Calculated properties

According to transition-state theory on r²SCAN+rVV10, the reaction O-H* + MoCl5 → O-MoCl4* + HCl on Si(100)-(2×1), with one OH and one H on each dimer, and every OH on the same side of the row (1.18 nm² cell, gas at 10 Pa) (remark: this method missed its lab check on sticking probabilities; a lower, reacted state exists; includes a surface proton's move; other bonds change too) has an Arrhenius activation energy for reaction from the adsorbed state (250 °C) of 0.79 eV, a log10(ν / s⁻¹) of the reaction out of the adsorbed state at 250 °C of 14.7 and a log10(k/s⁻¹) from the adsorbed state at 250 °C of 7.1.
At the transition-state theory on r²SCAN+rVV10 level, the reaction MoO2Br* + H2 → MoHO2* + HBr on a-WO3 (4.1 OH nm⁻²), modelling the native oxide of tungsten, bearing the surface product of O-H* + MoO2Br2 → O-MoO2Br* + HBr (10 Pa gas pressure, 1.46 nm² cell) (remark: not checked against measurements; one patch of a glass that a learned potential made) shows an Arrhenius activation energy for reaction from the adsorbed state (250 °C) of 0.98 eV, a log10(ν / s⁻¹) of the reaction out of the adsorbed state at 250 °C of 10.1, a log10(k/s⁻¹) from the adsorbed state at 250 °C of 0.6, a log10 of the reverse rate constant in s⁻¹ at 250 °C of 11.5, an Arrhenius activation energy for product desorption into the gas phase at 250 °C of 0.31 eV and a log₁₀ of the Arrhenius prefactor for desorption of the gaseous reaction product, in s⁻¹, at 250 °C of 14.2.
According to transition-state theory on rev-vdW-DF2//r²SCAN+rVV10, the reaction WF6 → WF5* + F* at a full inhibitor layer of butanethiol (bound by BuSH → C4H9S* + ½ H2; 6.1 per nm²) on bare W(110) (1.48 nm² cell, gas at 10 Pa) (remark: not checked against measurements; from a constrained structure, not a true saddle; its electronic state is in doubt; the adsorbed precursor is ionized, so this holds only at about one per cell; the inhibitors move aside, over an unknown barrier; the top may be a constrained point on the way into the layer; with estimated vibrations) has an Arrhenius activation energy for reaction from the adsorbed state (400 °C) of 3.37 eV and a log10(k/s⁻¹) from the adsorbed state at 400 °C of -13.0.
At the transition-state theory on optB88-vdW//r²SCAN+rVV10 level, the reaction [C10H22Si]H* + RuO4 → [C10H22Si]ORuO2(OH)* at a full inhibitor layer of (dimethylamino)dimethyl(octyl)silane (bound by SiMe2(nOct)(NMe2) + H* → SiC10H23* + C2H7N; 2.8 per nm²) on amorphous SiO2 with 4.1 OH per nm² (1.45 nm² cell, gas at 10 Pa) (remark: not checked against measurements; one patch of a glass that a learned potential made; the reference layer relaxed to a lower form; the slab has a lower form; with estimated vibrations) shows an Arrhenius activation energy for reaction from the adsorbed state (250 °C) of 0.97 eV, a log10(k/s⁻¹) from the adsorbed state at 250 °C of 3.1, a log10 of the reverse rate constant in s⁻¹ at 250 °C of -0.3 and a log10 of the reactive uptake coefficient at 250 °C of -7.1.
According to transition-state theory on r²SCAN+rVV10, the reaction [C2H5S]* + Mo(CO)6 → [C2H5S]Mo(CO)5* + CO at a full inhibitor layer of diethyl sulfide (bound by Et2S → C2H5S* + C2H5*; 2.2 per nm²), less one molecule per cell, on clean TiN(100) (10 Pa gas pressure, 1.78 nm² cell) (remark: not checked against measurements; an unconfirmed saddle; with estimated vibrations) has an Arrhenius activation energy for reaction from the adsorbed state (250 °C) of 1.31 eV, a log10(ν / s⁻¹) of the reaction out of the adsorbed state at 250 °C of 13.1, a log10(k/s⁻¹) from the adsorbed state at 250 °C of 0.5, a log10 of the reverse rate constant in s⁻¹ at 250 °C of 6.4 and a log10 of the reactive uptake coefficient at 250 °C of -6.5.
At the transition-state theory on optB88-vdW//r²SCAN+rVV10 level, the reaction Ru(EtCp)2 → C14H17Ru* + H* (by C-H scission; Ru(EtCp)2 = bis(ethylcyclopentadienyl)ruthenium) at a full inhibitor layer of butyl(dimethylamino)dimethylsilane (bound by SiMe2(nBu)(NMe2) → SiC8H20N* + ½ H2; 1.3 per nm²), less one molecule per cell, on bare Cu(111) surface (10 Pa gas pressure, 1.48 nm² cell) (remark: not checked against measurements; an unconfirmed saddle; the inhibitors move aside, over an unknown barrier; with estimated vibrations) shows an Arrhenius activation energy for reaction from the adsorbed state (250 °C) of 1.51 eV, a log10(k/s⁻¹) from the adsorbed state at 250 °C of -0.6, a log10 of the reverse rate constant in s⁻¹ at 250 °C of 9.3 and a log10 of the reactive uptake coefficient at 250 °C of -8.1.
According to transition-state theory on rev-vdW-DF2//r²SCAN+rVV10, the reaction [C2H3O2]* + HfCp2Me2 → Me* + [C2H3O2]Hf(C5H5)2Me* (HfCp2Me2 = bis(cyclopentadienyl)dimethylhafnium) at a full inhibitor layer of acetic acid (bound by AcOH → C2H3O2* + ½ H2; 7.6 per nm²), less one molecule per cell, on bare Ru(0001) surface (10 Pa gas pressure, 1.57 nm² cell) (remark: not checked against measurements; an unconfirmed saddle; with estimated vibrations) has an Arrhenius activation energy for reaction from the adsorbed state (250 °C) of 1.94 eV, a log10(k/s⁻¹) from the adsorbed state at 250 °C of -8.1 and a log10 of the reactive uptake coefficient at 250 °C of -23.0.
According to transition-state theory on rev-vdW-DF2//r²SCAN+rVV10, the reaction Ru(dmbd)(CO)3 → C9H9O3Ru* + H* (by C-H scission; Ru(dmbd)(CO)3 = tricarbonyl(2,3-dimethylbutadiene)ruthenium) on bare WC(0001), ending in W (0.88 nm² cell, gas at 10 Pa) (remark: this method missed its lab check on sticking probabilities; a lower path may exist; crowded by its periodic images; with estimated vibrations) has an Arrhenius activation energy for reaction from the adsorbed state (250 °C) of 0.66 eV, a log10(k/s⁻¹) from the adsorbed state at 250 °C of 6.9, a log10 of the reverse rate constant in s⁻¹ at 250 °C of -2.1 and a log10 of the reactive uptake coefficient at 250 °C of 0.0.
According to transition-state theory on optB88-vdW//r²SCAN+rVV10, the reaction Ru(dmbd)(CO)3 → Ru(dmbd)(CO)2* + CO (Ru(dmbd)(CO)3 = tricarbonyl(2,3-dimethylbutadiene)ruthenium) on hydroxylated hexagonal La2O3(0001), with 10.0 OH per nm² (1.20 nm² cell, gas at 10 Pa) (remark: r2SCAN+rVV10 missed its lab check on sticking probabilities; a lower path may exist; the slab has a lower form; the surface has many forms, and lower ones may exist) has an Arrhenius activation energy for reaction from the adsorbed state (250 °C) of 1.34 eV, a log10(k/s⁻¹) from the adsorbed state at 250 °C of -0.4, a log10 of the reverse rate constant in s⁻¹ at 250 °C of 5.1 and a log10 of the reactive uptake coefficient at 250 °C of -10.7.
At the transition-state theory on HSE06-D3(BJ)//r²SCAN+rVV10 level, the reaction [C6H6N]* + Hf(OiPr)4 → OiPr* + [C6H6N]Hf(OiPr)3 (Hf(OiPr)4 = tetraisopropoxohafnium) at a full inhibitor layer of aniline (bound by aniline + OH* → C6H6N* + H2O; 4.2 per nm²) on amorphous HfO2 with 6.7 OH/nm² (10 Pa gas pressure, 1.19 nm² cell) (remark: not checked against measurements; crowded by its periodic images; from a constrained structure, not a true saddle; one patch of a glass that a learned potential made; with estimated vibrations) shows an Arrhenius activation energy for reaction from the adsorbed state (250 °C) of 1.81 eV and a log10(k/s⁻¹) from the adsorbed state at 250 °C of -6.5.
According to transition-state theory on r²SCAN+rVV10, the reaction Mo(PhEt)2 → C16H19Mo* + H* (by C-H scission; Mo(PhEt)2 = bis(ethylbenzene)molybdenum) on bare Co(0001) (1.47 nm² cell, gas at 10 Pa) (remark: this method missed its lab check on sticking probabilities; a higher saddle may lie on the way; a lower path may exist; the adsorbed molecule has a nearly broken bond; with estimated vibrations) has an Arrhenius activation energy for reaction from the adsorbed state (250 °C) of 0.30 eV, a log10(ν / s⁻¹) of the reaction out of the adsorbed state at 250 °C of 12.2 and a log10(k/s⁻¹) from the adsorbed state at 250 °C of 9.3.
According to transition-state theory on r²SCAN+rVV10, the reaction C4H9S* + H2O → BuSH + OH* at a full inhibitor layer of butanethiol (bound by BuSH → C4H9S* + H*; 5.1 per nm²) on bare C54-TiSi2(001) (1.57 nm² cell, gas at 10 Pa) (remark: this method missed its lab check on layers' densities and losses; a higher saddle may lie on the way; the slab has a lower form) has an Arrhenius activation energy for reaction from the adsorbed state (250 °C) of 0.33 eV, a log10(ν / s⁻¹) of the reaction out of the adsorbed state at 250 °C of 11.2, a log10(k/s⁻¹) from the adsorbed state at 250 °C of 8.0, a log10 of the reverse rate constant in s⁻¹ at 250 °C of 10.1 and a log10 of the reactive uptake coefficient at 250 °C of -5.9.
At the transition-state theory on rev-vdW-DF2//r²SCAN+rVV10 level, the reaction [C2H5O]* + Ru(tmm)(CO)3 → [C2H5O]Ru(tmm)(CO)2* + CO (Ru(tmm)(CO)3 = tricarbonyl(trimethylenemethane)ruthenium) at a full inhibitor layer of ethanol (bound by EtOH + OH* → C2H5O* + H2O; 4.5 per nm²) on hydroxylated m-ZrO2(-111) slab carrying 4.5 bridging OH per nm² (10 Pa gas pressure, 1.33 nm² cell) (remark: not checked against measurements; an unconfirmed saddle; with estimated vibrations) shows an Arrhenius activation energy for reaction from the adsorbed state (250 °C) of 2.32 eV, a log10(k/s⁻¹) from the adsorbed state at 250 °C of -9.3, a log10 of the reverse rate constant in s⁻¹ at 250 °C of 10.5 and a log10 of the reactive uptake coefficient at 250 °C of -23.9.
According to transition-state theory on rev-vdW-DF2//r²SCAN+rVV10, the reaction MoF6 → MoF4* + F* + F* at a full inhibitor layer of acetylacetone (enol) (bound by Hacac → C5H7O2* + ½ H2; 3.3 per nm²) on bare Mo(110) (1.54 nm² cell, gas at 10 Pa) (remark: not checked against measurements; each molecule is taken to wait as the bound ion; the adsorbed precursor is ionized, so this holds only at about one per cell; the inhibitors move aside, over an unknown barrier; with estimated vibrations) has an Arrhenius activation energy for reaction from the adsorbed state (400 °C) of 1.17 eV, a log10(k/s⁻¹) from the adsorbed state at 400 °C of 3.6 and a log10 of the forward rate per site in s⁻¹ at 400 °C, ignoring the reverse reaction of 1.7.
According to transition-state theory on HSE06-D3(BJ)//r²SCAN+rVV10, the reaction Si-H* + RuCp2 → Si-Ru(C5H5)* + CpH (with further changes of bonds; RuCp2 = bis(cyclopentadienyl)ruthenium) on hydrogen-passivated Si0.5Ge0.5(100)-(2×1) surface with a single H on every dimer atom (10 Pa gas pressure, 1.22 nm² cell) (remark: r2SCAN+rVV10 missed its lab check on sticking probabilities; one random arrangement of the alloy) has an Arrhenius activation energy for reaction from the adsorbed state (250 °C) of 1.77 eV, a log10(k/s⁻¹) from the adsorbed state at 250 °C of -4.2, a log10 of the reverse rate constant in s⁻¹ at 250 °C of 12.0 and a log10 of the reactive uptake coefficient at 250 °C of -14.7.
According to transition-state theory on HSE06-D3(BJ)//r²SCAN+rVV10, the reaction Ru(dmbd)(CO)3 → Ru(dmbd)(CO)2* + CO (Ru(dmbd)(CO)3 = tricarbonyl(2,3-dimethylbutadiene)ruthenium) on hydroxylated wz-ZnO(0001) slab with a bridging OH surface density of 5.6 nm⁻² (10 Pa gas pressure, 1.08 nm² cell) (remark: r2SCAN+rVV10 missed its lab check on sticking probabilities; a lower, reacted state exists; the polar slab has an unscreened field) has an Arrhenius activation energy for reaction from the adsorbed state (250 °C) of 1.52 eV, a log10(k/s⁻¹) from the adsorbed state at 250 °C of -2.5, a log10 of the reverse rate constant in s⁻¹ at 250 °C of 6.5 and a log10 of the reactive uptake coefficient at 250 °C of -13.1.
At the transition-state theory on HSE06-D3(BJ)//r²SCAN+rVV10 level, the reaction O-H* + Ru(PhEt)(Et-chd) → O-Ru(PhEt)(Et-chd·H)* (Ru(PhEt)(Et-chd) = (1-ethyl-1,4-cyclohexadiene)(ethylbenzene)ruthenium) on 4H-SiC(0001) surface with one OH group bonded to each topmost Si (10 Pa gas pressure, 0.98 nm² cell) (remark: r2SCAN+rVV10 missed its lab check on sticking probabilities; a lower path may exist; crowded by its periodic images; on the hexagonally stacked one of this polytype's two terraces) shows an Arrhenius activation energy for reaction from the adsorbed state (250 °C) of 2.00 eV, a log10(k/s⁻¹) from the adsorbed state at 250 °C of -6.4, a log10 of the reverse rate constant in s⁻¹ at 250 °C of 8.2 and a log10 of the forward rate per site in s⁻¹ at 250 °C, ignoring the reverse reaction of -12.5.
According to transition-state theory on optB88-vdW//r²SCAN+rVV10, the reaction Ru(PhEt)(Et-chd) → RuC8H12* + C8H10* (and then C8H10 leaves to the gas; Ru(PhEt)(Et-chd) = (1-ethyl-1,4-cyclohexadiene)(ethylbenzene)ruthenium) on amorphous Ta2O5 with 4.7 OH per nm² (1.27 nm² cell, gas at 10 Pa) (remark: r2SCAN+rVV10 missed its lab check on sticking probabilities; a lower path may exist; crowded by its periodic images; one patch of a glass that a learned potential made; the saddle may be that of another motion; the slab has a lower form) has an Arrhenius activation energy for reaction from the adsorbed state (250 °C) of 1.67 eV, a log10(k/s⁻¹) from the adsorbed state at 250 °C of -2.5, a log10 of the reverse rate constant in s⁻¹ at 250 °C of 6.5 and a log10 of the reactive uptake coefficient at 250 °C of -6.3.
According to transition-state theory on r²SCAN+rVV10, the reaction O-H* + Hf(OtBu)4 → O-Hf(OtBu)3* + tBuOH (Hf(OtBu)4 = tetrakis(tert-butoxo)hafnium) on amorphous Si2N2O (1.7 NH2/nm², 3.4 OH/nm², 3.4 NH/nm²) (10 Pa gas pressure, 1.18 nm² cell) (remark: this method missed its lab check on sticking probabilities; a lower, reacted state exists; crowded by its periodic images; its edge-sharing tetrahedra may be unusually reactive; one patch of a glass that a learned potential made; the slab has a lower form) has an Arrhenius activation energy for reaction from the adsorbed state (250 °C) of 0.27 eV, a log10(ν / s⁻¹) of the reaction out of the adsorbed state at 250 °C of 12.7, a log10(k/s⁻¹) from the adsorbed state at 250 °C of 10.1, a log10 of the reverse rate constant in s⁻¹ at 250 °C of 11.5 and a log10 of the reactive uptake coefficient at 250 °C of -0.7.
At the transition-state theory on r²SCAN+rVV10 level, the reaction Ru(EtCp)2 → C14H17Ru* + H* (by C-H scission, and then H2O leaves to the gas; Ru(EtCp)2 = bis(ethylcyclopentadienyl)ruthenium) at a full inhibitor layer of 3-hexyne (bound by hexyne + H* → C6H11*; 2.8 per nm²) on wurtzite-structure (B4) CoO(0001) with 5.7 bridging OH per nm², standing in for the native oxide of cobalt (10 Pa gas pressure, 1.40 nm² cell) (remark: not checked against measurements; from a constrained structure, not a true saddle; the highest top is that of the by-product's leaving; the true top may be higher; with estimated vibrations) shows an Arrhenius activation energy for reaction from the adsorbed state (250 °C) of 2.68 eV, a log10(ν / s⁻¹) of the reaction out of the adsorbed state at 250 °C of 13.2, a log10(k/s⁻¹) from the adsorbed state at 250 °C of -12.6 and a log10 of the reactive uptake coefficient at 250 °C of -25.6.
At the transition-state theory on r²SCAN+rVV10 level, the reaction Mo(CO)6 → Mo(CO)5* + CO on GaN(0001) with 3/4 ML OH and 1/4 ML H2O on the top-layer Ga atoms (10 Pa gas pressure, 1.05 nm² cell) (remark: this method missed its lab check on sticking probabilities; the polar slab has an unscreened field; the slab has a lower form) shows an Arrhenius activation energy for reaction from the adsorbed state (250 °C) of 1.35 eV, a log10(ν / s⁻¹) of the reaction out of the adsorbed state at 250 °C of 12.7, a log10(k/s⁻¹) from the adsorbed state at 250 °C of -0.3, a log10 of the reverse rate constant in s⁻¹ at 250 °C of 5.8 and a log10 of the reactive uptake coefficient at 250 °C of -13.7.
At the transition-state theory on rev-vdW-DF2//r²SCAN+rVV10 level, the reaction Ru(tmm)(CO)3 → C7H5O3Ru* + H* (by C-H scission; Ru(tmm)(CO)3 = tricarbonyl(trimethylenemethane)ruthenium) at a full inhibitor layer of butanal (bound by butanal → C4H7O* + ½ H2; 5.4 per nm²) on bare Pt(111) (1.67 nm² cell, gas at 10 Pa) (remark: not checked against measurements; a higher saddle may lie on the way; an unconfirmed saddle; the inhibitors move aside, over an unknown barrier; the reference layer relaxed to a lower form; with estimated vibrations) shows an Arrhenius activation energy for reaction from the adsorbed state (250 °C) of 3.35 eV, a log10(k/s⁻¹) from the adsorbed state at 250 °C of -20.5, a log10 of the reverse rate constant in s⁻¹ at 250 °C of 5.9 and a log10 of the reactive uptake coefficient at 250 °C of -35.9.
At the transition-state theory on optB88-vdW//r²SCAN+rVV10 level, the reaction [C6H6N]* + Ru(tmm)(CO)3 → [C6H6N]Ru(tmm)(CO)2* + CO (Ru(tmm)(CO)3 = tricarbonyl(trimethylenemethane)ruthenium) at a full inhibitor layer of aniline (bound by aniline → C6H6N* + H*; 2.7 per nm²) on clean a-Al2O3 surface (10 Pa gas pressure, 1.11 nm² cell) (remark: not checked against measurements; an unconfirmed saddle; one patch of a glass that a learned potential made; with estimated vibrations) shows an Arrhenius activation energy for reaction from the adsorbed state (250 °C) of 2.14 eV, a log10(k/s⁻¹) from the adsorbed state at 250 °C of -6.5, a log10 of the reverse rate constant in s⁻¹ at 250 °C of 7.6 and a log10 of the reactive uptake coefficient at 250 °C of -13.3.
According to transition-state theory on optB88-vdW//r²SCAN+rVV10, the reaction Hf(NMe2)4 → C8H23HfN4* + H* (by C-H scission; Hf(NMe2)4 = tetrakis(dimethylamido)hafnium) at a full inhibitor layer of aniline (bound by aniline → aniline*; 1.3 per nm²), less one molecule per cell, on bare Ir(111) surface (10 Pa gas pressure, 1.59 nm² cell) (remark: not checked against measurements; with estimated vibrations) has an Arrhenius activation energy for reaction from the adsorbed state (250 °C) of 0.63 eV, a log10(k/s⁻¹) from the adsorbed state at 250 °C of 7.0, a log10 of the reverse rate constant in s⁻¹ at 250 °C of 4.8 and a log10 of the reactive uptake coefficient at 250 °C of 0.0.